Calculated properties

## Mo2N (R-3m), (11-20) surface, 7.3 Å film
DFT (PBEsol) results
N(E) within ~0.2 eV of EF: 0.861 states/eV per atom

## tantalum(III) nitride (10-10) surface (P-62m, No. 189), slab thickness = 6.0 Å
DFT (PBE) results
N(E) within ~0.2 eV of EF: 0.560 states/eV per atom

## Ta3WMo2 (0 1 0) surface (Amm2, No. 38), slab thickness = 8.0 Å
DFT (PBEsol) results
N(E) within ~0.2 eV of EF: 1.030 states/eV per atom

## YRh2Ge2 (I4/mmm, No. 139)
rev-vdW-DF2 results
N(E) within ~0.2 eV of EF: 0.490 states/eV per atom

## MgNi2Ga (1 1 0) surface (Fm-3m, No. 225), slab thickness = 4.1 Å
r2SCAN meta-GGA results
N(E) within ~0.2 eV of EF: 0.534 states/eV per atom

## orthorhombic tungsten hemicarbide (0 0 1) surface, slab thickness = 10.4 Å
DFT (PBEsol) results
N(E) within ~0.2 eV of EF: 0.623 states/eV per atom

## HfNbS4 (P2/m), sheet, 2 layers
DFT-LDA results
remark: doubtful
N(E) within ~0.2 eV of EF: 0.410 states/eV per atom

## CoCuAl (F-43m, No. 216)
DFT (PBEsol) results
N(E) within ~0.2 eV of EF: 0.832 states/eV per atom
Fermi velocity averaged over the Fermi surface: 3.059 10⁵ m/s
largest local spin magnetic moment μ_spin: 0.000 μB

## bct elemental tin (1 1 0) surface (I4/mmm, No. 139), slab thickness = 10.0 Å
DFT (PBEsol) results
N(E) within ~0.2 eV of EF: 0.521 states/eV per atom

## HfNi2Si2 (1 0 0) surface (I4/mmm, No. 139), slab thickness = 7.4 Å
r2SCAN meta-GGA results
N(E) within ~0.2 eV of EF: 0.763 states/eV per atom

## Fe2PCl (P4mm, No. 99), isolated sheet, 3-layer
DFT-LDA results
remark: doubtful
N(E) within ~0.2 eV of EF: 0.755 states/eV per atom

## cubic lanthanum dihydride (1 1 0) surface, slab thickness = 4.0 Å
revPBE+D3(BJ) results
N(E) within ~0.2 eV of EF: 0.436 states/eV per atom

## B2 RuAl (Pm-3m), (110) surface, 8.5 Å film
DFT (PBE) results
N(E) within ~0.2 eV of EF: 0.910 states/eV per atom

## Re3Co, (10-10) surface slab, ≈9 Å thick, Re → W substitution at the outermost Re sites
DFT-LDA results
N(E) within ~0.2 eV of EF: 1.107 states/eV per atom

## MgLiSn (F-43m, No. 216)
AM05 results
N(E) within ~0.2 eV of EF: 0.429 states/eV per atom
Fermi velocity averaged over the Fermi surface: 8.433 10⁵ m/s

## HfZrNbTe6 (Cm, No. 8)
r²SCAN+rVV10 results
N(E) within ~0.2 eV of EF: 0.471 states/eV per atom

## FeSi-type chromium monosilicide (0 0 1) surface, slab thickness = 11.4 Å
DFT-LDA results
remark: doubtful
N(E) within ~0.2 eV of EF: 0.991 states/eV per atom

## RuCoAl2 (P4/mmm), (110) surface, 4.1 Å film
DFT (PBE) results
N(E) within ~0.2 eV of EF: 1.489 states/eV per atom

## PdNiGeSi (Pmn21), (100) surface, 6.8 Å film
AM05 results
N(E) within ~0.2 eV of EF: 0.372 states/eV per atom

## TiNbO4, (100) surface slab, ~10 Å thick ({110} of the parent tetragonal lattice)
RPBE results
remark: doubtful: a missing or small moment may come from starting with too little spin, or none
N(E) within ~0.2 eV of EF: 0.414 states/eV per atom

## elemental gallium (0001) surface (R-3m, No. 166), slab thickness = 18.4 Å
r2SCAN meta-GGA results
N(E) within ~0.2 eV of EF: 0.369 states/eV per atom

## HfNiSi2 (Pmn21, No. 31)
DFT (PBEsol) results
N(E) within ~0.2 eV of EF: 0.276 states/eV per atom

## TiSSe (P3m1, No. 156), isolated sheet, 1L
DFT-LDA results
N(E) within ~0.2 eV of EF: 0.276 states/eV per atom

## face-centered cubic elemental lithium (0 0 1) surface, slab thickness = 10.8 Å
WC results
N(E) within ~0.2 eV of EF: 0.496 states/eV per atom